Simulation summary

When the gas-phase reaction cyclo[CH2CH2CHCHCHCHCHCH] → cyclo[CCCH2CH2CHCHCHCH] + H2 is calculated with optB88-vdW//PBE0-D3(BJ) (remark: not checked against measurements), the molar enthalpy of reaction at 298 K is 121.3 kJ mol⁻¹.
When one triplet O2 molecule in La2Si2O7 in non-crystalline form (at one cell's bottleneck, in a ring of 4 La and 4 O atoms, centred 1.38 Å from the nearest atom of the undisturbed glass, closest contact O to O 2.40 Å) is calculated with r2SCAN+rVV10 (remark: a learned potential made the glass; bonds of the glass change; the search can miss sites where the gas takes an electron or reacts), the hop length d over the migration barrier is 5.6 Å, the largest net host-atom displacement for the hop across the barrier is 0.6 Å, the E_TS − E(shallower site) for that single hop at coarser settings is 0.63 eV and the diffusion barrier of that individual hop from its more stable site, with coarser settings is 1.16 eV.
When the product complex for the gas-phase ligand-exchange reaction Rh(C2H5)2Cl + Zn(C2H5)2 → Rh(C2H5)3 + Zn(C2H5)Cl (multiplicity: singlet) is calculated with ωB97X-D3(BJ), the S_rel (298 K, 1 bar, separated reactants as zero) is -214.8 J/(mol K), the additional inter-reactant Rh–Zn bond distance is 2.50 Å, the Mayer bond index of the additional Rh–Zn bond joining the two reactants is 0.22, the additional inter-reactant Rh–C bond distance is 2.37 Å, the Mayer bond index of the additional Rh–C bond joining the two reactants is 0.21 and the additional inter-reactant Rh–H bond distance is 1.94 Å.
We ran rev-vdW-DF2 on an ordered monolayer of the thiol C8H18S (R-SH → RS* + H*, R = octyl, H* on a surface anion) on bare rutile GeO2(110) (2.8 molecules per nm², 1 per cell) (remark: sensitive to the slab's thickness) and found that its tail gauche bond count is 0 per cell, its number of adsorbate–surface bonds averaged over the molecules is 1 per molecule and its molecule–substrate bond length d(S–Ge) is 2.31 Å.
We ran LDA on a 6-layer stack of WSe2 in AbA BcB AbA BcB CaC AbA stacking (sites lettered from the bottom, anions in capitals) (remark: not checked against measurements) and found that its interlayer spacing between layers 1 and 2 from the bottom (nearest atomic planes) is 3.076 Å, its interlayer spacing between layers 2 and 3 from the bottom (nearest atomic planes) is 3.086 Å, its interlayer spacing between layers 3 and 4 from the bottom (nearest atomic planes) is 3.088 Å, its interlayer spacing between layers 4 and 5 from the bottom (nearest atomic planes) is 3.085 Å and its interlayer spacing between layers 5 and 6 from the bottom (nearest atomic planes) is 3.077 Å.
When F on S's site next to Ta on Mo's site in 2H-MoS2 in P63/mmc (2H polytype, at the measured lattice, charge 0) is calculated with r²SCAN (remark: such values missed their lab check, which had only other elements), the initial-state chemical shift of the sulfur 2p binding energy for one atom 2.4 Å from the centre of the defect, referenced to the perfect lattice is -0.21 eV, the initial-state E_B(defective) − E_B(pristine) for Mo 3d, averaged over 2 atoms 2.5 Å from the defect center is 0.23 eV, the initial-state E_B(defective) − E_B(pristine) for S 2p, averaged over 2 atoms 2.6 Å from the defect center is -0.28 eV, the initial-state E_B(defective) − E_B(pristine) for S 2p, averaged over 2 atoms 3.3 Å from the defect center is -0.23 eV, the initial-state chemical shift of the molybdenum 3d binding energy for one atom 3.3 Å from the centre of the defect, referenced to the perfect lattice is -0.07 eV and the initial-state chemical shift of the molybdenum 3d binding energy for one atom 3.4 Å from the centre of the defect, referenced to the perfect lattice is -0.07 eV.
When an N atom (in C6H18N3Si; bonded to 2 C and Si, and to Si of the surface; N-C 1.49 Å, N-Si 2.09 Å, N-surface Si 1.80 Å) of reacted SiH(NMe2)3 (split into C6H18N3Si (on N and Si) and H (on N)) on bare β-Si3N4(0001) (coverage 0.67 per nm²) is calculated with PBEsol ΔSCF on r2SCAN+rVV10 geometries (remark: its lab check passed, but had no case like this; the surface is metastable, as it has a lower form; other products may be lower), the binding energy E_b of the nitrogen 1s level with respect to the vacuum level of the surface without adsorbates (calibrated to one measured line) is 405.09 eV and the N 1s relative binding energy (substrate line set to zero) is 2.27 eV.
When the surface reaction Ru(CH3CH(CH2)CH3)F4(ads) + H(ads) → RuF4(ads) + CH3CH(CH3)CH3(ads) on Al/Ru-terminated RuAl(110) is calculated with optB88-vdW//rev-vdW-DF2 (remark: the same calculation in rev-vdW-DF2 missed its lab check; a much lower path may exist), the energy barrier measured from the isolated adsorbed reactants is 1.31 eV.
We ran r2SCAN+rVV10 on anatase TiO2 with 1 Y for Ti and 1 P for Ti in 16 formula units (lowest arrangement found, stress-free, space group Pm, the ideal anatase cell's axes a ≤ b) (remark: this method missed its lab check; the cell is polar, so this may be a frozen ferroelectric's response) and found that its soft TO mode frequency for E ∥ a is 44 1/cm, its soft TO mode frequency for E ∥ b is 216 1/cm, its soft phonon frequency for polarization along c is 300 1/cm, its soft-mode fraction of the ionic dielectric tensor component ε_ion,aa is 0.44, its relative contribution of the soft mode to the lattice dielectric constant along b is 0.14 and its soft-mode dielectric strength normalised to the sum over all polar phonons (E ∥ c) is 0.23.
We ran rev-vdW-DF2 on the elementary step *Al(CH3CH(CH2)CH3)(CH2CHCH2) → *Al(CH3CH(CH2)CH3) + *CH2CHCH2 on NiAl(100) (Al termination) and found that its length of the breaking Al-C bond in the transition state is 2.39 Å, its rigid-slab imaginary frequency at the first-order saddle point, given as a positive number is 122 1/cm, its net adsorbate charge at the transition state from Bader analysis is -1.21 e and its zero-point energy correction to the forward activation energy is -0.03 eV.
We ran r2SCAN+rVV10//rev-vdW-DF2 on the elementary step SiH3CH3* → SiH2CH3* + H* on CoSi(100) (Co/Si termination, CH3 precoverage 6.8 nm⁻²) (1.17 nm² of surface per periodic cell) (remark: the same calculation in rev-vdW-DF2 missed its lab check on clean surfaces' barriers; the layer rearranges into a higher form than its reference, and a lower one may exist; the slab's lower magnetic state isn't used) and found that its forward activation barrier from the adsorbed reactant is 0.25 eV, its activation energy of the reverse reaction from the separately adsorbed products is 0.60 eV and its change in transition-state energy from the clean surface, with both energies relative to the gas is 0.92 eV.
When a Pt interstitial (Pt_i) in 4H-SiC (4H polytype, charge 0, atom: Si with 3 C at 1.79 to 2.05 Å and 1 Pt at 2.13 Å, 2.1 Å from the defect) is calculated with PBEsol ΔSCF on r2SCAN geometries (remark: such values missed their lab check; the frozen core may make Si's shifts 10 to 20% too large), the silicon 2p core-electron binding energy minus its value at the same site in the defect-free lattice is -0.21 eV and the ΔE_B(Si 2p) relative to the perfect-crystal Si site average is -0.23 eV.
When Mo-for-Si substitution at the Ru(0001)/Si-terminated CoSi2(111) CSL interface (most favourable solute site, one atom per 0.86 nm² of interface, 7:13 surface-cell matching, twisted by 5.2°, Ru lattice strained 2% and 2%) is calculated with r²SCAN (remark: an idealized interface, with no sites tried inside the Ru), the shortest Mo–Co interatomic distance involving the solute is 2.31 Å, the shortest Mo–Si interatomic distance involving the solute is 2.66 Å, the Bader charge of the Mo solute is 0.79 e and the molybdenum solute atomic volume from Voronoi analysis is 14.1 Å^3.
When a freestanding [110]-oriented nanowire, 0.62 nm in diameter, of cubic ScAl2 in Fd-3m (9 atoms per unit cell, composition Al6Sc3) is calculated with PBEsol on rescaled r2SCAN geometries (remark: functionals differ widely on its moments), the electronic density of states at the Fermi energy, N(E_F) is 0.771 states/(eV atom).
When an O atom (bonded to 3 Ga; 3.16 Å from the defect) at interstitial H (charge -1; as H on metal; nearest metals Ga at 1.7 Å, Zn at 1.8 Å, Ga at 2.8 Å, Ga at 3.0 Å and Ga at 3.1 Å) in amorphous phase of In-Ga-Zn-O with 1:4:1 cation stoichiometry is calculated with LAK on r2SCAN geometries (remark: such values missed their lab check; a learned potential made the glass; usually not the lowest form at this charge), the ¹⁷O quadrupolar coupling constant C_Q is 5.26 MHz.
We ran r²SCAN on a Ga atom (neighbours O at 1.92, 1.93, 2.01 and 2.09 Å; H at 1.55 Å; nearest metal Ga at 2.87 Å; 1.55 Å from the defect) at interstitial H (charge -1; as H on metal; nearest metals Ga at 1.6 Å, Ga at 2.3 Å, Ga at 2.6 Å, Ga at 3.0 Å and Ga at 3.2 Å) in amorphous gallium-zinc oxide (5:1 Ga:Zn) (remark: such values missed their lab check; a learned potential made the glass; usually not the lowest form at this charge) and found that its NQCC C_Q for Ga-71 is -29.6 MHz and its EFG tensor asymmetry is 0.54.
We ran HSE06 on a Si dangling bond (backed by three O) with added O near the interface of SiO2 on Si0.75Ge0.25(110) strained to Si (d_int = 4.3 Å (in a-SiO2, from interface #2)) (remark: one site in one model; this method missed its lab check) and found that its isotropic 17O hyperfine splitting constant of the atom bearing the most spin density, in the 0 charge state is -36.4 MHz.
We ran PBE0-D3(BJ)/SMD//B3LYP-D4 on H3PO4-mediated Si–O bond scission in aqueous SiF3-OTi(OH)3 (a molecular model of titanium silicate) (extra explicit waters: 3, etchant: 1 M, mechanism: associative) (remark: this method missed its lab check; the vibrations don't confirm a saddle; the metal has fewer neighbors than in many solids, so may react far more easily than its film; the metal may hold too few waters; forms with a further bridge, which can be much lower, were left out) and found that its free energy of activation ΔG_act (25 °C, max. rise from reactants or any prior minimum) is 50.8 kJ mol⁻¹ and its log10(k_Eyring/s⁻¹) per bond at 25 °C with 1 mol/L etchant is 3.9.
We ran DD-PBE0 on HSE06 geometries on the complex formed by the N vacancy and Zr substituting for Al (V_N–Zr_Al) in AlN (charge -1, spin 1/2, about Cs symmetry, nucleus: N with 4 Al at 1.87 to 1.95 Å, 3.52 Å from the atom with the most spin, mean of 2 alike) and found that its isotropic hyperfine parameter A_iso of ¹⁴N is 24.1 MHz, its dipolar hyperfine coupling T of ¹⁴N (A∥ = A_iso + 2T) is 2.46 MHz and its local spin population from Voronoi analysis is 0.060 electrons.
When Sc on Ga's site next to Si on Ga's site in wurtzite GaN in P63mc (charge +1, C1 symmetry, local vibrational mode: the 7th highest of 7, in a phonon gap) is calculated with r²SCAN (remark: its lab check passed, but had no case like this), the change in harmonic wavenumber when the defect's silicon-28 atom is replaced by silicon-30 is -5.5 1/cm.
When HCO adsorbed on Ru(0001) precovered with 5.9 O per nm² (1.02 nm² cell) is calculated with r2SCAN+rVV10//rev-vdW-DF2 (remark: the same calculation in rev-vdW-DF2 missed its lab check on clean surfaces; an adsorbed state may be short-lived), the shift in adsorption energy vs. the clean surface (positive if weaker) is 0.06 eV.
When H substituting for one Si atom at a depth of 2.8 Å in Si/Ti-terminated C54-TiSi2(131) (axes a < b < c, H sits at the side of the vacancy, whose formation is included) is calculated with rev-vdW-DF2 (remark: this method missed its lab check on pure metals; metastable, as a structure with a displaced host atom lies lower), the substitution energy of H for Si, H from gaseous ½ H2, Si returned to solid Si is 2.07 eV and the ΔE_seg (this site minus the equivalent site at 4.6 Å depth) is -0.08 eV.
We ran LAK on r2SCAN geometries on an O atom (bonded to 2 In and 2 Ga at 1.87 to 2.38 Å) in amorphous phase of In-Ga-Zn-O with 1:2:1 cation stoichiometry (melt-quench model no. 5, without defects) (remark: such values missed their lab check; a learned potential made the glass) and found that its ¹⁷O quadrupolar coupling constant C_Q is 2.26 MHz.
We ran HSE06 on V_Mg-mediated Be_Mg diffusion in MgO (path: the lowest for long-range travel, charge -2) (remark: a rival form or path lies close; not checked against measurements) and found that its lowest principal value of the migration dipole tensor, P_saddle − ⟨P_ground⟩ with the ground state averaged over its orientations (positive when it dilates the lattice) is -3.2 eV, its middle eigenvalue of ΔP = P_saddle − ⟨P_ground state⟩, with ⟨ ⟩ the average over orientations (positive for lattice expansion) is 2.5 eV and its highest principal value of the activation elastic dipole tensor (saddle point minus orientation-averaged ground state, positive for expansion) is 14.9 eV.